Calculated properties

Calculations on Al substituting for Ge (next to 4 Ir and 5 Ni) in IrNi3Ge2 (Pmc21) (1 in 8) with HSE06 yield an electronic DOS in a window of about ±0.4 eV centered on the Fermi energy of 0.253 states/eV per atom. With PBEsol+SOC, we obtain for tetragonal yttrium cobalt antimonide (YCoSb₂) (P4/nmm, no. 129) a computed band-gap energy of 0.00 eV. Calculations on Sc5GeSe5 (C2/m) with PET-OMAD-S (machine-learned potential) yield a bulk modulus K of 66 GPa. Calculations on a (100)-oriented tetragonal Mn-Ni compound MnNi₃ surface (I4/mmm, no. 139) (thickness t = 5.3 Å) with PBEsol yield an electronic DOS in a window of about ±0.2 eV centered on the Fermi energy of 1.386 states/eV per atom, a spin polarisation near the Fermi level of -14.99 % and a largest local magnetic moment (spin contribution) of 3.673 μB.